First-principles data

Crystal & Symmetry & Case & Theory & Density of states within about 0.4 eV of the Fermi level [states/eV per atom] \\
\hline
SrYPt2P2 & #164 & Pt_Y^{0} defect, periodic cell with 24 atoms & r2SCAN+SOC & 0.377 \\